DFT results

Compound; Symmetry; Theory; Remark; E_mix (ref. In₄GaPAs₄ and In₄GaNAs₄, both Imm2) [meV atom⁻¹]
In₈Ga₂PNAs₈; C2, #5; DFT-HSE06; doubtful: it includes the strain energy of another functional's geometry; -8.985